Simulation summary

1. Cl-covered Ge(100)-p(2×1) with all dimers doubly occupied (one Cl per dimer Ge), N atom (in C8H24HfN4; bonded to 2 C and Hf, and to Ge of the surface) of reacted Hf(NMe2)4 (turned into C8H24ClHfN4 (with Cl from the slab, on Ge)), surface coverage 0.78 nm⁻²: PBEsol ΔSCF on r²SCAN+rVV10 geometries (remark: its lab check passed, but had no case like this; other products may be lower) core-level N 1s binding energy (from the vacuum level of the adsorbate-free surface, calibrated to one measured line) 404.41 eV
2. H atom on the mixed Co/Si-terminated CoSi(100) surface bearing 4.3 PF3/nm², A = 1.17 nm²: rev-vdW-DF2 shortest bond from adsorbate H to surface Co 1.50 Å
3. monoclinic ZrO2, chlorine substituting for oxygen next to aluminum substituting for zirconium, charge -1, spin 1/2, on the O site with 3 Zr at a mean 2.09 Å, about C1 symmetry, nucleus: Zr with 7 O at 2.07 to 2.27 Å, 3.19 Å from the atom with the most spin: DD-PBE0 on HSE06 geometries net spin on the atom (in its Voronoi cell) 0.175 electrons
4. aqueous cleavage of the Sn-O bond of Sn(CH3)(OH)2-OSn(OH)2CH3 (a cluster model of a tin-oxo resist) by H2O2 (keeping its O-O bond), pathway with the entering group first bound to the metal, at 1 M etchant with 3 more explicit waters: ωB97M-V/SMD//B3LYP-D4 (remark: this method missed its lab check; the metal has fewer neighbors than in many solids, so may react far more easily than its film; the metal may hold too few waters; ωB97M-V's barriers on metals are below measured ones; forms with a further bridge, which can be much lower, were left out) gas-phase electronic part of the Gibbs energy barrier at 25 °C 37.8 kJ/mol, continuum solvation part of the Gibbs energy barrier at 25 °C -16.3 kJ/mol, zero-point part of the Gibbs energy barrier at 25 °C -6.8 kJ/mol, thermal enthalpy part of the Gibbs energy barrier at 25 °C 1.1 kJ/mol, entropic (-TΔS) part of the Gibbs energy barrier at 25 °C -2.2 kJ/mol
5. aqueous Mo-O scission with F⁻ as the etching species (MoO2(OH)-OMoO2OH cluster for MoO3), pathway with the entering group first bound to the metal, at 1 M etchant with 3 more explicit waters: ωB97M-V/C-PCM//B3LYP-D4 (remark: this method missed its lab check; includes the metal's uptake of water; the metal may hold too few waters; forms with a further bridge, which can be much lower, were left out) Gibbs energy of the intermediate relative to the separated reactants (with the bond whole and a new group other than water on the metal, 25 °C) -87.0 kJ/mol, Gibbs energy of the second transition state relative to the separated reactants (Mo-O breaks and H transfer, 25 °C) -46.9 kJ/mol, Gibbs energy of the product complex relative to the separated reactants (25 °C) -63.7 kJ/mol
6. bare (110) surface of rutile TiO2, C atom (in C2H5Zn; bonded to 2 H, C and Zn) of the adsorbed product of the step ZnEt2 → ZnEt* + Et*, surface coverage 0.87 nm⁻²: PBEsol ΔSCF on r²SCAN+rVV10 geometries (remark: not checked against measurements; the product may have lower forms) core-level C 1s binding-energy shift (relative to C bonded to 2 H, C and Zn in gaseous ZnEt2) -0.06 eV
7. monoclinic HfO2, nickel interstitial, N↑ − N↓ equivalent to 1 μB at q = +3 and 0 μB at q = +2: HSE06 + one-dimensional multiphonon theory (remark: the host also self-traps holes; the repulsion is overstated; depends on where the coupling is taken; such values missed their lab check badly, and real capture can be far faster) direct multiphonon capture cross-section at 300 K (hole capture at charge +2) 2e-21 cm², direct multiphonon capture cross-section at 150 K (hole capture at charge +2) 4.9e-23 cm², direct multiphonon capture cross-section at 450 K (hole capture at charge +2) 1.2e-20 cm², direct multiphonon capture coefficient at 300 K (hole capture at charge +2) 1.3e-14 cm³/s, activation energy of the capture cross-section near 300 K (hole capture at charge +2) 0.12 eV
8. 4H-SiC, platinum substituting for silicon, 4H polytype, charge -1, spin 3/2, on the hexagonal site of Si, about C3v symmetry, nucleus: Si with 4 C at 1.84 to 1.90 Å, 3.11 Å from the atom with the most spin, mean of 3 alike: PBEsol on HSE06 geometries net spin on the atom (in its Voronoi cell) 0.025 electrons
9. amorphous InGaZnO_x (In/Ga/Zn molar ratio 2/1/2), O atom (bonded to 1 Ga and 2 Zn at 1.91 to 1.97 Å), pristine, quenched model 6: LAK on r²SCAN geometries (remark: such values missed their lab check; a learned potential made the glass) quadrupole coupling C_Q of ¹⁷O -1.82 MHz
10. hydroxyl-terminated α-Al2O3(0001) at a bridging OH coverage of 15.3 nm⁻², I atom (bonded to In; accepting 2 H bonds from O; one of 3 alike) of intact adsorbed InI3, surface coverage 0.73 nm⁻²: r²SCAN on r²SCAN+rVV10 geometries Bader charge of I (ground state) -0.54 e, Bader charge of I (with the core hole, counting its charge) 0.11 e, adsorbate's gain of Bader electrons with the core hole (which overstates the charge transfer) 0.17, range of the initial-state I 3d5/2 shifts over the like atoms (highest less lowest) 0.06 eV
11. CuInP2S6-type monolayer of CuBiP2S6 at the transition state of uniform reversal with its dipole like the polar form's, taken dipole up, perpendicular applied field D/ε0, positive when pointing up, clamped-ion: r²SCAN+rVV10 (remark: not checked against measurements) energy relative to its polar form at 2 V/nm 194.53 meV per 10-atom cell
12. undercoordinated C atom with three Si neighbours near the interface of 4H-SiC/SiO2 on the polar faces of the 4H-SiC, 0.8 Å into the 4H-SiC from interface 2, the C face, (000-1), of 4H-SiC against SiO2, total charge +1, reaction: among the atoms of C-H + H on an anion, a step that breaks O-H and forms C-H: HSE06 (remark: one path at one site in one model; a more direct path may be much lower; this method missed its lab check) energy of the transition state relative to the neutral dangling bond alone, H2 in the gas and a hole at the valence edge of 4H-SiC -1.49 eV
13. polar orthorhombic ZrO2 (space group Pca2_1) with 3.12% of the cations replaced by Si and 3.12% by Sn, σ = 0, Zr30SiSnO64 SQS (one configuration), monodomain, direction 1 = longest axis, direction 3 = +P defined from the fluorite structure: LDA (remark: not checked against measurements) piezoelectric constant d33 -3.7 pm/V, piezoelectric constant d31 -3.2 pm/V, piezoelectric constant d32 -3.1 pm/V, piezoelectric constant d15 -4.1 pm/V, piezoelectric constant d24 11.6 pm/V, piezoelectric constant d33,f of a clamped film (along c) -5.65 pm/V
14. Ir (space group Fm-3m), cleavage through a sheet of As on Ir sites in the (111) plane, 3.91 As per nm² or 1 per 4 primitive cells of the plane, neutral cell, cut between atomic planes 2.22 Å apart: PBEsol on rescaled r²SCAN geometries (remark: not checked against measurements) relaxed work of separation (both faces together) 4.29 J/m²
15. low-cristobalite SiO2(101) (single-silanol coverage: 4.9 nm⁻²), band of the bend of OH bonded to Si (mixed with the Si-O stretch of OH bonded to Si; the higher in wavenumber of 2 such; one mode per cell) at the reacting site before the step O-HfCl3* + HCOOH → O-HfCl2(O2CH)* + HCl (earlier: HfCl4 binds at O-H and loses Cl as HCl), simulation cell of 1.6 nm²: PBEsol (remark: not checked against measurements) infrared intensity (per cell, field normal to the surface) 4.1 km/mol
16. clean Ta-terminated θ-TaN(0001), ordered monolayer of the thiol C8H18S (R-SH → RS* + ½ H2, R = octyl), molecular coverage 3.84 nm⁻², 2 per periodic cell: r²SCAN+rVV10 on rev-vdW-DF2 geometries (remark: this kind of calculation missed its lab check; such changes were mostly too negative) change in work function on coating -2.06 eV